Calculated properties

| Crystal | Space group | Case | Functional | Result |
|---|---|---|---|---|
| CdZnMn2Te4 | I-42m | neutral Te vacancy, Te-rich | r2SCAN+rVV10 | formation energy 3.21 eV |
| CsLaTaNbO7 | Pc | - | r2SCAN | volume 15.7 Å³ per atom |